{"compound": "the gas-phase reaction SnCl3(NHiPr) → SnCl3(NH2) + propene", "method": "transition-state theory on ωB97M-V//PBE0-D3(BJ)", "remark": "not checked against measurements", "log10 of the first-order rate coefficient at the high-pressure limit, in s⁻¹, at 200 °C": -20.1, "log10 of the first-order rate coefficient at the high-pressure limit, in s⁻¹, at 300 °C": -14.2, "log10 of the first-order rate coefficient at the high-pressure limit, in s⁻¹, at 400 °C": -10.0}
{"compound": "surface step SiH4* + Cl* → SiH3* + HCl* on an Rh(111) slab carrying 6.0 preadsorbed Cl atoms per nm²", "system": "1.01 nm² surface supercell", "method": "harmonic transition-state theory on RPBE//rev-vdW-DF2", "remark": "a pose with a barely broken bond is lower; an adsorbed state may be short-lived; it may split as it lands", "common logarithm of the rate constant of the forward reaction in s⁻¹ per site, at 200 °C and unit coverages": 7.7, "common logarithm of the rate constant of the forward reaction in s⁻¹ per site, at 300 °C and unit coverages": 8.7, "common logarithm of the rate constant of the forward reaction in s⁻¹ per site, at 400 °C and unit coverages": 9.5}
{"compound": "hydroxylated rutile SnO2(110), with 4.7 terminal OH and 4.7 bridging OH per nm², after adsorbing 0.8 HCl per nm²", "system": "reaction HCl(g) → HCl(surface, split or whole), surface unit cell of 1.29 nm²", "method": "rev-vdW-DF2//r2SCAN+rVV10", "remark": "not checked against measurements; sensitive to the slab's thickness", "mean ΔE_rxn from zero up to this coverage [eV]": -0.95}
{"compound": "tetragonal niobium phosphide (NbP)", "space_group": "I41md", "system": "self-supporting film (orientation (112), thickness 1.09 nm), [1-10] transport at 300 K, 10 atomic planes, top and bottom surfaces differ, upper one terminated by Nb", "method": "RPBE on rescaled r2SCAN geometries", "remark": "not checked against measurements; functionals differ widely on its moments", "width-normalised Sharvin conductance GSh/W [G₀/nm]": 3.54, "ballistic conductance per unit area [×10¹⁵ S/m²]": 0.249, "ballistic conductance per area normalized to the bulk value": 3.64, "bulk-normalized conductivity (CRTA, same τ as bulk)": 1.77}
{"compound": "NH2 adsorbed on Ir(111) precovered with 5.8 NH per nm²", "system": "1.03 nm² cell", "method": "rev-vdW-DF2", "q_ads (Bader) [e]": -0.26, "adsorption-induced work function change [eV]": -0.41, "highest-frequency harmonic mode of the adsorbate [cm-1]": 3430}
{"compound": "gaseous HfCl(NH2)⁻", "system": "doublet, anion of: amidochlorohafnium", "method": "ωB97X-D3(BJ)", "Hf Hirshfeld charge [e]": -0.26, "Cl Hirshfeld charge [e]": -0.41, "Hirshfeld charge on the NH2 ligand [e]": -0.33, "Hirshfeld atomic spin population of hafnium": 0.98, "Hirshfeld atomic spin population of chlorine": 0.01, "amido ligand spin population (Hirshfeld)": 0.01}
{"compound": "a free-standing (011) film of 3 cation layers cut from non-polar orthorhombic (Pbcn) Hf0.5Zr0.5O2", "system": "indexed on a 4.9 × 5.7 × 5.2 Å cell, Hf and Zr in alternate planes, bare", "method": "one-shot HSE06 on r2SCAN+rVV10 orbitals and geometries", "remark": "not checked against measurements; it may have no barrier to the lower form; only metastable", "surface energy σ (mean of both faces) [J/m²]": 1.73, "ΔE_tot w.r.t. the bulk P21/c phase [meV per cation]": 1459.2}
{"compound": "rock-salt magnesium oxide", "system": "Li(Mg) center, lowest-energy structure taken separately for each charge", "method": "HSE06", "remark": "the supercell may bias an open shell's anisotropy; a charge isn't stable at this strain; not checked against measurements", "Ev-referenced +1/0 charge-state transition energy at -2% biaxial strain in the (001) plane, most favourable orientation [eV]": -0.050}
{"compound": "zinc-blende SiGe", "space_group": "F-43m", "system": "vacancy of Si, an ordered alloy, net spin 1 μB at charge +1 and 0 μB at charge 0", "method": "r2SCAN", "remark": "the spin is unsure; such values missed their lab check", "1D effective phonon energy ħΩ, charge +1, +1/0 CCD [meV]": 9, "Franck–Condon energy EFC in final charge state 0, from the ground-state geometry of initial charge state +1 [eV]": 0.09, "Huang-Rhys parameter for charge state 0, from the relaxed geometry of charge state +1": 10, "1D effective phonon energy ħΩ, charge 0, +1/0 CCD [meV]": 8, "spectral width of the emission at T = 0 K (e⁻ capture, initial q = +1) [eV]": 0.03}
{"compound": "third transition state in the aqueous cleavage of the Si-Si bond of SiH3-SiH3 (a cluster model of silicon) by OH⁻ with N(CH3)4⁺", "system": "3 further explicit waters, etchant at 1 mol/L, its parts already together, associative path; at this point: H transfer", "method": "ωB97M-V/SMD//B3LYP-D4", "intrinsic atomic orbital (IAO) charge on the Si center [e]": 1.00, "IAO charge q(Si) of the leaving atom [e]": -0.10}
{"compound": "Ru(0001) (clean surface)", "system": "tricarbonyl(trimethylenemethane)ruthenium adsorbed on a full inhibitor layer of aniline (bound by aniline → C6H6N* + ½ H2; 1.9 per nm²), 1.57 nm² surface unit cell", "method": "transition-state theory on r2SCAN+rVV10", "remark": "not checked against measurements; with estimated vibrations", "Arrhenius parameter Ea of molecular desorption at 250 °C [eV]": 3.85, "log10 of the frequency factor for molecular desorption in s⁻¹ at 250 °C": 18.2, "common logarithm of k_des in s⁻¹ for the molecularly adsorbed species leaving intact at 150 °C": -27.7, "common logarithm of k_des in s⁻¹ for the molecularly adsorbed species leaving intact at 250 °C": -18.9, "common logarithm of k_des in s⁻¹ for the molecularly adsorbed species leaving intact at 350 °C": -12.9}
{"compound": "gas-phase dissociation SnCl2(NMe2)2⁺ → SnCl(NMe2)2 + Cl⁺", "method": "ωB97M-V//ωB97X-D3(BJ)", "remark": "not checked against measurements", "ΔE of dissociation at 0 K [eV]": 8.88}
{"compound": "one Rh atom on free-standing monolayer GaSe with one Se vacancy in the upper face", "system": "at the transition state for passing through", "method": "r2SCAN+rVV10", "height relative to the layer mid-plane (negative below) [Å]": -2.79, "QB(Rh) [e]": -0.04, "Hirshfeld magnetic moment of Rh [μ_B]": 0.79, "net magnetic moment (spin) [μ_B]": 1, "shortest rhodium–gallium distance [Å]": 2.28, "shortest rhodium–selenium distance [Å]": 2.39}
{"compound": "Ge-N bond-breaking reaction in wet etching of an oxidized germanium nitride surface (modeled as the cluster Ge(OH)3-NH2) by aqueous HCl", "system": "microsolvated by 3 additional H2O, c(preassociated etchant) = 1 mol/L, associative path", "method": "ωB97M-V/C-PCM//B3LYP-D4", "remark": "this method missed its lab check", "overall free-energy barrier ΔG‡ (25 °C, largest climb from the reactants or any earlier minimum, even an off-pathway one) [kJ mol⁻¹]": 36.4, "log10 of the per-bond transition state theory rate in s⁻¹ at 25 °C with 1 M preformed etchant complex": 6.4}
{"compound": "dehydrated amorphous SiO2 with strained, exposed Si sites and 1.4 free OH/nm²", "system": "C atom (in C3H7O; bonded to 3 H and C; one of 2 alike) of reacted iPrOH (split into C3H7O (on Si) and H (on O)), coverage 0.69 × 10¹⁴ cm⁻²", "method": "r2SCAN ΔSCF on r2SCAN+rVV10 geometries", "remark": "not checked against measurements; one small patch, and a learned potential made the glass; the surface is metastable, as it has a lower form; other products may be lower", "core-level C 1s binding-energy shift (relative to C bonded to 3 H and C in gaseous iPrOH) [eV]": -0.35, "initial-state part of the C 1s shift (relative to C bonded to 3 H and C in gaseous iPrOH) [eV]": 0.45, "final-state (screening) part of the C 1s shift (relative to C bonded to 3 H and C in gaseous iPrOH) [eV]": -0.80}
{"compound": "GaF3(01-12) at its fivefold site", "system": "reaction Ga(CH3)* + F* + CH4(g) → Ga(CH3)2* + HF(g) at a top Ga atom (originally bonded to 5 F), surface unit cell of 2.01 nm²", "method": "HSE06-D3(BJ)//r2SCAN+rVV10", "remark": "not checked against measurements; a state may be metastable", "reaction energy for uptake of the ligand [eV]": 1.61}
{"compound": "monoclinic ZrO2(-111), hydroxylated (4.5 bridging OH per nm²)", "system": "tetrakis(dimethylamido)hafnium adsorbed on a full inhibitor layer of ethanol (bound by EtOH + OH* → C2H5O* + H2O; 4.5 per nm²), less one molecule per cell,, A = 1.33 nm², P = 10 Pa", "method": "transition-state theory on optB88-vdW//r2SCAN+rVV10", "remark": "not checked against measurements; with estimated vibrations", "common logarithm of the fraction of sites occupied by the intact molecule at equilibrium at 250 °C, disregarding reactions": -6.8}
{"compound": "one H sitting in an O vacancy of amorphous In-Zn oxide having In:Zn = 1:3", "system": "averaged over sites, Fermi level at EC, chemical potentials from ½O2 and ½H2", "method": "HSE06", "remark": "a learned potential made the glass; not checked against measurements", "E_f (q = +1) [eV]": 2.85}
{"compound": "beta-Si3N4", "space_group": "P63/m", "system": "interstitial Ar, in the lowest form on its migration path", "method": "PBEsol", "remark": "not checked against measurements", "lowest principal value of the force dipole tensor at defect charge q = 0 (positive when it dilates the crystal) [eV]": -0.6, "second-largest principal component of the elastic dipole tensor for charge state 0 (positive if the defect expands the lattice) [eV]": 10.7, "largest principal value of the elastic dipole tensor in charge state 0 (positive for lattice expansion) [eV]": 10.7}
{"compound": "Si(100)-(2×1):Cl with one Cl per dimer Si atom", "system": "recoil ejection of Cl from the surface, kick 25° from the outward normal at a random open azimuth to the Cl atom, which has 1 Cl-Si bond to the surface and is outermost, 1.18 nm² cell at 0 K", "method": "PBEsol on r2SCAN geometries", "remark": "the same calculation in r2SCAN missed its lab check on differences between elements' cohesive energies", "E_removal (neutral Cl to infinite separation, unrelaxed) [eV]": 4.33}
{"compound": "Hf4CuP", "space_group": "P4/mcc", "system": "r2SCAN structure", "method": "LAK", "specific Sharvin conductance, (001) plane [×10¹⁵ S/m²]": 0.534, "specific Sharvin conductance, (100) plane [×10¹⁵ S/m²]": 0.404, "specific Sharvin conductance, (110) plane [×10¹⁵ S/m²]": 0.415, "specific Sharvin conductance, (101) plane [×10¹⁵ S/m²]": 0.513, "specific Sharvin conductance, (111) plane [×10¹⁵ S/m²]": 0.502}
{"compound": "electron-induced heterolytic cleavage RhBr(CO)2 → Rh(CO)2⁺ + Br⁻ in the gas phase", "method": "B2GP-PLYP-D3(BJ)//ωB97X-D3(BJ)", "remark": "not checked against measurements; a ground state's spin is unsure", "thermodynamic threshold energy at 0 K [eV]": 7.92}
{"compound": "bare NiAl(110)", "system": "surface Al atom (bonded to 6 Ni and 3 Al, and to F of the adsorbate; 0.1 Å above the adsorbate-free surface's top heavy atom) beside reacted ClF3 (split into Cl (on Al and Ni) and 3 × F (on Al)), coverage 1.08 per nm²", "method": "RPBE ΔSCF on r2SCAN+rVV10 geometries", "remark": "its lab check passed, but had no case like this; its calibration, in a metal, may not carry over; other products may be lower", "BE(Al 2p3/2) relative to the Fermi edge with single-line experimental calibration [eV]": 72.94}
{"compound": "isolated O⁰–In⁰ atom pair", "system": "most stable electronic state found, E = 0 for the dissociated atoms", "method": "scalar-relativistic LDA", "remark": "not checked against measurements", "interatomic potential at 0.5 Å [eV]": 794.3, "interatomic potential at 0.6 Å [eV]": 438.8, "interatomic potential at 0.7 Å [eV]": 253.3, "interatomic potential at 0.8 Å [eV]": 151.8, "interatomic potential at 0.9 Å [eV]": 93.04, "interatomic potential at 1 Å [eV]": 57.19}
{"compound": "isolated Ru adatom on one Nb layer pseudomorphic with Ta(110)", "method": "r2SCAN+rVV10", "remark": "this method missed its lab check on metal adatoms; the added element's arrangement is assumed", "adatom binding energy relative to the free atom (negative = bound) [eV]": -6.254}
{"compound": "cubic boron nitride (BN)", "space_group": "F-43m", "system": "As(i) center, charge state -1, free-carrier scattering neglected, defect concentration 1 × 10²⁰ cm⁻³", "method": "PBEsol (partly with r2SCAN force constants) + T-matrix and Boltzmann transport", "remark": "the same calculation in r2SCAN missed its lab check on dopants that give free carriers; the defect's scattering is probably a little low; from a small supercell, whose images affect the defect strongly", "κL (300 K, boundary MFP 20 nm) [W m⁻¹ K⁻¹]": 48.9, "κL (300 K, boundary MFP 100 nm) [W m⁻¹ K⁻¹]": 99.6, "κL (300 K, boundary MFP 1000 nm) [W m⁻¹ K⁻¹]": 155}
{"compound": "a-InGaZnO4 (low density, 5.24 g/cc)", "system": "O atom (bonded to 2 In, 1 Ga and 1 Zn; to 1 In, 1 Ga and 1 Zn without the defect; 3.41 Å from the defect) at an O vacancy (charge 0; the missing O was bonded to 2 Ga and 1 Zn; nearest metals Zn at 1.4 Å, Ga at 1.7 Å, Ga at 2.8 Å, Ga at 3.6 Å and In at 3.7 Å)", "method": "r2SCAN", "remark": "not checked against measurements; a learned potential made the glass; with the core hole its sign may differ", "initial-state O 1s core-level binding energy shift relative to the O average in the defect-free film [eV]": 0.29, "O 1s binding energy shift without final-state effects, relative to the same atom in the absence of the defect [eV]": 0.29}
{"compound": "gas-phase reaction Si(CH3)2(N(CH3)2)2 + Si(NH2)(OSiH3)3 → Si(CH3)2(N(CH3)2)(NHSi(OSiH3)3) + HN(CH3)2", "system": "second reactant: a molecular model of an amino group on oxide; surface modeled: silicon oxynitride", "method": "ωB97X-D3(BJ)", "S(TS) − S(separated reactants) at 298 K and 1 bar on the singlet spin surface [J/(mol K)]": -241.3, "zero-point energy correction to the activation enthalpy from separated reactants (singlet pathway) [kJ mol⁻¹]": 12.9}
{"compound": "β-Ga₂O₃", "space_group": "C2/m", "system": "Tc-for-Ga substitution, Ga site with 6 O ligands, mean bond length 2.00 Å, net spin moment 3 μB when the charge is +1 and 2 μB when it is 0", "method": "r2SCAN", "remark": "the host also self-traps holes; from an extrapolated curve; such barriers missed their lab check, and real ones can be far lower", "nonradiative hole capture barrier in the Marcus approximation, charge state 0 before capture [eV]": 1.49}
{"compound": "clean AlN(10-10)", "system": "surface Al atom (bonded to 3 N, and to O of the adsorbate; 0.1 Å above the adsorbate-free surface's top heavy atom) beside reacted MoO2Cl2 (split into ClMoO2 (on Al and N) and Cl (on Al)), coverage 1.08 × 10¹⁴ cm⁻²", "method": "PBEsol ΔSCF on r2SCAN+rVV10 geometries", "remark": "its lab check passed, but had no case like this; its calibration, in a metal, may not carry over; other products may be lower", "Al 2p3/2 XPS binding energy referred to the vacuum level of the surface before adsorption and calibrated to a single measured peak [eV]": 78.25}
{"compound": "elementary step CH2NH2* + * → CH2NH* + H* on θ-CuAl2(001) with Al termination", "method": "RPBE//rev-vdW-DF2", "remark": "not checked against measurements", "ΔrE for separately adsorbed species [eV]": -0.39}
{"compound": "aqueous [V(H2O)6]²⁺", "system": "octahedral, quartet", "method": "ωB97M-V/SMD//B3LYP-D4 with no outer waters", "vanadium–water Wiberg bond order (WBO)": 0.25}